Calculated properties

formula	symmetry	functional	remark	average electron effective mass [m_e]
AlInSe4	C2/m	PBEsol+D3(BJ)	doubtful	0.15
Fr2CuAgTiTe4	C222	r2SCAN+D3(BJ)	-	0.91
Cs2Be2BrCl5	Cm	optPBE-vdW	-	0.40
Ba3SrBr4I4	I4mm	TASK	-	0.52
CsBeBr2Cl	Cmc2_1	EV93	-	0.42
Ba3MgO4	Pmmm	r2SCAN+D4	doubtful	0.62
CsLuS2O8	P-3m1	r2SCAN+D3(BJ)-ATM	-	0.70
YSc2GaN4	Pm	r2SCAN+SOC	doubtful	0.40
SrCaTi2SnO8	Cm	LDA	doubtful	2.16
Ga2Si2S3O3	P1	PBEsol	-	0.56
LiRhS2	P-3m1	TASK	-	0.63
KAg3Se2	P-3m1	LDA (VWN)	-	0.31
YSi2TaO8	I-4	PBEsol	doubtful	4.16
KNa3H2O2Cl2	Pm	PBEsol	-	0.43
KRbGa2Te4	I422	r2SCAN	-	0.31
CdZn3S3Se	Pmm2	PBEsol+D3(BJ)-ATM	-	0.14
Mg3Zn4Se7	R3m	PBEsol	-	0.13
Li3Lu2ScTe6	P-31m	r2SCAN+D3(BJ)-ATM	-	0.53
NaGaIn2Cl6	R-3	EV93	-	0.76
K2C4N4IBr	C2/m	SCAN+rVV10	-	1.09
Zn5S3Te2	Imm2	PBEsol	-	0.12
SrSc2TiO6	P-3m1	LDA	-	1.98
B4PAsSb2	R3m	PBEsol	-	0.34
Y3Ag4InSe8	C2/m	PBEsol	doubtful	0.24